First-principles data

Crystal, Case, Functional, Remark, Initial-state O 1s binding-energy shift (relative to its element's mean in the defect-free film) [eV], Initial-state O 1s binding-energy shift (relative to the same atom without the defect) [eV]
amorphous InGaZnO4 of low density (4.75 g/cm³), "O atom (bonded to 1 In, 1 Ga and 1 Zn; 2.64 Å from the defect) at an O vacancy (charge 0; the missing O was bonded to 2 In and 1 Ga; nearest metals Ga at 1.9 Å, In at 1.9 Å, In at 2.4 Å, Zn at 3.3 Å and Zn at 3.4 Å)", r²SCAN, not checked against measurements; a learned potential made the glass; the structure isn't a minimum in HSE06; with the core hole its sign may differ, -0.30, -0.06